Computed values

## Ag6AuZn2 (C2/m, monoclinic)
r²SCAN results
principal EFG component V_zz at the Au site: -7.88 ×10²¹ V/m²
electric field gradient asymmetry η at the gold nucleus: 0.24
abs(C_Q) for Au: 104 MHz
highest zero-field quadrupole resonance frequency of the Au nuclei: 52.6 MHz

## Zr6Ir2N (P21/c, monoclinic)
r²SCAN results
principal EFG component V_zz at the Ir site: 27.9 ×10²¹ V/m²
electric field gradient asymmetry η at the iridium nucleus: 0.38
abs(C_Q) for Ir: 550 MHz
highest zero-field quadrupole resonance frequency of the Ir nuclei: 282 MHz

## LaIrP2 (R-3m, rhombohedral)
r²SCAN results
principal EFG component V_zz at the Ir site: 7.36 ×10²¹ V/m²
electric field gradient asymmetry η at the iridium nucleus: 0.00

## Ti2PtAu (P4/mmm, tetragonal)
r²SCAN results
principal EFG component V_zz at the Au site: -15.8 ×10²¹ V/m²
electric field gradient asymmetry η at the gold nucleus: 0.00
abs(C_Q) for Au: 210 MHz
highest zero-field quadrupole resonance frequency of the Au nuclei: 105 MHz

## CaGeIrO6 (P-31c, trigonal)
r²SCAN results
principal EFG component V_zz at the Ir site: 5.75 ×10²¹ V/m²
electric field gradient asymmetry η at the iridium nucleus: 0.17
abs(C_Q) for Ir: 114 MHz
highest zero-field quadrupole resonance frequency of the Ir nuclei: 57.0 MHz

## Ag5Au2Zn12 (C2/m, monoclinic)
r²SCAN results
principal EFG component V_zz at the Au site: 7.67 ×10²¹ V/m²
electric field gradient asymmetry η at the gold nucleus: 0.70
abs(C_Q) for Au: 101 MHz
highest zero-field quadrupole resonance frequency of the Au nuclei: 54.8 MHz

## W2Ru5Ir (Amm2)
r²SCAN results
principal EFG component V_zz at the Ir site: -8.32 ×10²¹ V/m²
electric field gradient asymmetry η at the iridium nucleus: 0.14
abs(C_Q) for Ir: 164 MHz
highest zero-field quadrupole resonance frequency of the Ir nuclei: 82.4 MHz